Computed values

Q: What does r2SCAN give for MgRhV [I4/mmm, no. 139]?
A: The net magnetic moment is 0.0 μB/atom.

Task: estimate the r2SCAN+U result for FeO7P2Sr [P2_1/c, no. 14].
Answer: net magnetic moment 0.0 μB/atom

Q: What does r2SCAN give for GdLiS3Sr [C2/m, no. 12]?
A: The net magnetic moment is 0.0 μB/atom.

Task: estimate the r2SCAN+U result for cotunnite-type F2Mn [Pnma, no. 62].
Answer: net magnetic moment 0.0 μB/atom

Q: What does r2SCAN give for B2Ce3Ir2N3 [I4/mmm, no. 139]?
A: The net magnetic moment is 0.2 μB/atom.

Q: What does r2SCAN give for Mn3MoPt12 [P4/mmm, no. 123]?
A: The net magnetic moment is 0.9 μB/atom.

Q: What does r2SCAN give for Ce2CoGa9Ge2 [P4/nmm, no. 129]?
A: The net magnetic moment is 0.0 μB/atom.

Q: What does r2SCAN give for CaMn2PN [Cmcm]?
A: The net magnetic moment is 0.0 μB/atom.

Task: estimate the r2SCAN+rVV10 result for Cs2LiGdCl6 [Fm-3m].
Answer: net magnetic moment 0.7 μB/atom

Task: estimate the r2SCAN+U result for F9KTi3 [C2, no. 5].
Answer: net magnetic moment 0.3 μB/atom

Q: What does r2SCAN+rVV10 give for Cl8I2Os [C2/m, no. 12]?
A: The net magnetic moment is 0.0 μB/atom.

Task: estimate the r2SCAN+U result for Rb3BaPu2O9 [Cm].
Answer: net magnetic moment 0.1 μB/atom